Calculated properties

According to WC, the (110) face of Ni<sub>3</sub>Rb<sub>2</sub>S<sub>4</sub> in Fmmm (slab thickness = 7.5 Å) has a magnetization M of 0.15 μ_B/atom.

At the r2SCAN meta-GGA level, SnNiPt<sub>3</sub>Pd<sub>3</sub> in Amm2 shows a volumetric mass density of 14.83 g/cc, an average nearest-neighbor distance of 2.733 Å, a unit-cell edge length a of 3.910 Å, a unit cell dimension b of 7.866 Å, a cell length c of 7.879 Å and a Pd–neighbour distance averaged over the 12 closest atoms of 2.778 Å.

According to HSE06 hybrid DFT, the (10-10) face of MoZr<sub>2</sub>B<sub>6</sub> in P6/mmm (slab thickness = 4.6 Å) (remark: doubtful: it includes the strain energy of another functional's geometry) has a surface formation energy of 2.99 J m⁻².

According to DFT (PBEsol), a neutral vacant silver site (VAg) in Cu<sub>2</sub>AgI<sub>4</sub> in I-4 (35-atom host supercell, chemical potentials taken from the elemental phases) has a defect formation energy of 0.65 eV.